θ-Al2O3 (C2/m), vacancy of O next to a vacancy of O, charge -1, spin 1/2, on the O site with 3 Al at a mean 1.83 Å and the O site with 3 Al at a mean 1.79 Å, about C1 symmetry, nucleus: Al with 3 O at 1.80 to 1.91 Å, 2.97 Å from the atom with the most spin by HSE => quadrupole coupling constant CQ(²⁷Al) -9.47 MHz, quadrupole asymmetry parameter 0.80, integrated spin magnetization in the atom's Voronoi volume 0.117 electrons, atomic s spin population ρs (PAW sphere) 0.018 electrons, integrated p spin density inside the atomic PAW sphere 0.019 electrons, d contribution to the site's PAW-sphere spin magnetisation 0.005 electrons
wurtzite AlN, calcium dopant on an aluminum site next to a germanium dopant on an aluminum site, charge +1, spin 1/2, about C1 symmetry, nucleus: Al with 4 N at 1.86 to 1.90 Å, 1.9 Å from the atom with the most spin, the higher in isotropic coupling's size of 2 such by PBEsol on HSE06 geometries => quadrupole coupling constant CQ(²⁷Al) 5.06 MHz, integrated spin magnetization in the atom's Voronoi volume -0.002 electrons